Simulation summary

| crystal | symmetry | method | computed VBM–CBM gap [eV] |
|---|---|---|---|
| orthorhombic SiH₂ | No. 63 | HSE06 | 4.1 |